DFT results

MACE-MPA-0 (machine-learned potential) predicts that R8 Ge (R3̄, rhombohedral) (+2.4% equibiaxial strain in (0001), other strain components zero) has an energy difference ΔE with respect to the unstrained lattice of 11.30 meV/atom and an average in-plane stress (σ_xx + σ_yy)/2 (tensile > 0) of 3.269 GPa.